First-principles data

With DFT (LDA), we obtain for polar o-ZrO₂ with 6.25% of the cations replaced by Nd and 1.56% of the O sites left vacant as compensation (Zr₃₀Nd₂O₆₃ SQS (one configuration), (111) film, in-plane strain -2% biaxial, single domain, long axis labelled 1, polarization axis labelled 3 with its sense taken from the fluorite parent) (remark: not checked against measurements; functionals disagree widely) a piezoelectric constant d33,f of a clamped film (along its normal) of -3.56 pm/V.
With HSE06+D3(BJ)//r2SCAN+rVV10, we obtain for a single Sb adatom on Si(111), with one F on each top Si atom (remark: not checked against measurements; the adatom is metastable, as it's lower once it enters or rearranges the surface; an idealized termination) an adsorption energy from the free atom (negative if bound) of -0.185 eV.
With r2SCAN+rVV10//rev-vdW-DF2, we obtain for the CH₃CHCH₂ adsorbate on Ir(100) (remark: the same calculation in rev-vdW-DF2 missed its lab check) an adsorption energy (negative if bound) of -1.95 eV and a formation energy (against CH4(g) and H2(g)) of 1.22 eV.
Calculations on Fe6 cluster adsorbed on clean GaAs(110) (lowest-energy 3D or upright configuration) with r2SCAN+rVV10 yield a shortest Fe-Fe distance within the cluster of 2.33 Å, a shortest distance to a surface As atom of 2.43 Å, a net Bader charge on the cluster of 1.43 e, a net Hirshfeld spin moment on the cluster of 17.9 μB and an adhesion energy against the free cluster frozen in this shape (positive if bound) of 6.71 eV.